1. CoFe (space group P-6m2), (11-20) surface, 6.1 Å film: SevenNet-0 (machine-learned potential) surface energy 2.6 J m⁻²
2. AlSb, (110) film, about 9 Å thick, with As for the outermost Sb: HSE06@PBE conduction band minimum below the vacuum level 3.9 eV
3. FeNi3, thin (111)-oriented layer, about 10 Å thick, with Co for the outermost Ni: PBE mean density of states in a window of roughly ±0.2 eV centred on EF 0.981 states/eV per atom, highest spin magnetic moment among all atomic sites 2.904 Bohr magnetons
4. GeSi3C3Sn (space group P3m1), Al substituting for Si (next to 3 C), 1 in 12: LDA (remark: doubtful) mean density of states in a window of roughly ±0.4 eV centred on EF 0.105 states/eV per atom
5. SnPbSe2Te (space group #160), 2D form, 1 layer: LDA mean density of states in a window of roughly ±0.2 eV centred on EF 0.461 states/eV per atom
6. (11-20) B2NP surface (space group #160), 4.4 Å film: PET-OMAD-S (machine-learned potential) surface energy 1.1 J m⁻²
7. (010) GaInPAs surface (space group #6), 14.2 Å film: HSE06@PBE calculated band-gap energy 1.6 eV
8. (010) GaIn5As6 surface (space group #8), 13.0 Å film: PBE conduction band minimum below the vacuum level 4.3 eV
9. ordered Sn0.0625Ge0.0625Si0.875 (space group #115), neutral silicon vacancy (V(Si)) (site 1 of 4), 32-atom cell: LAK (remark: doubtful: the moment doesn't fit the electron count, so bands are partly filled on this k-mesh) net spin magnetic moment per cell 0.777 Bohr magnetons, highest spin magnetic moment among all atomic sites 0.232 Bohr magnetons
10. CuMnSb (space group I-4m2), Bi substituting for Sb, 1 in 8: PBEsol mean density of states in a window of roughly ±0.4 eV centred on EF 0.407 states/eV per atom, net spin magnetic moment per cell 0.001 Bohr magnetons, highest spin magnetic moment among all atomic sites 3.850 Bohr magnetons
11. Nb4Ta2C3 (space group #12), neutral antisite tantalum on the niobium sublattice (Ta(Nb)) (site 1 of 2), 27-atom cell, from the pure elements: SevenNet-0 (machine-learned potential) E_f -0.2 eV
12. Zr2CN (space group #123), scandium substitutional on zirconium (Sc(Zr)) (next to 2 C and 4 N), 1 in 16: PET-MAD-S 1.6 (machine-learned potential) substitution energy -0.3 eV
13. (11-20) CrCdSe2 surface (space group #160), 8.3 Å film: WC calculated band-gap energy 0.0 eV
14. AlGaBi2O6 (space group #146), tin substitutional on bismuth (Sn(Bi)) (site 1 of 2), 1 in 8: PBE0+D3(BJ)-ATM calculated energy gap between occupied and unoccupied states 2.112 eV, net spin magnetic moment per cell 1 Bohr magnetons, highest spin magnetic moment among all atomic sites 0.179 Bohr magnetons
15. (11-20) ordered Zr0.5Ti0.5C surface (space group #166), 9.6 Å film: PET-OMAD-S (machine-learned potential) surface energy 3.4 J m⁻²
16. Ti2ZrN3 (space group #164), neutral zirconium vacancy (V(Zr)), 24-atom cell, from the pure elements: PBEsol E_f 3.2 eV
17. (010) ditantalum pentoxide surface (space group #59), 6.6 Å film: PET-OMAD-S (machine-learned potential) (remark: doubtful) surface energy 0.8 J m⁻²
18. (11-20) AlCuTi surface (space group #156), 5.6 Å film: PET-OMat-S (machine-learned potential) surface energy 1.4 J m⁻²
19. Pb3GeSi8 (space group #8): PBEsol theoretical density 5.216 g cm⁻³, mean distance to the closest neighbouring atom 2.435 Å, cell length a 15.16 Å, length of lattice vector b 4.070 Å, c lattice constant 9.855 Å, conventional unit cell angle β 105.9 °
20. Ni3Pt2Co, thin (100)-oriented layer, about 13 Å thick (on the ordered crystal's own axes), with Al for the outermost Pt: PBE+rVV10L mean density of states in a window of roughly ±0.2 eV centred on EF 1.145 states/eV per atom, spin polarization near EF -57.65 %, highest spin magnetic moment among all atomic sites 1.817 Bohr magnetons
21. AlGa2In3Sb6 (space group #156), tin substitutional on indium (Sn(In)) (site 3 of 3), 1 in 9: r2SCAN (remark: doubtful) substitution energy 0.9 eV
22. MoNbW2Ge2Si6 (space group #6): r2SCAN+rVV10 calculated band-gap energy 0.0 eV
23. (110) NiCoB surface (space group #69), 3.6 Å film: PBEsol net spin moment 0.4 μB per atom
24. (010) Be4Mg2P3N surface (space group #8), 3.5 Å film: vdW-DF-cx E_vac − E_VBM 5.3 eV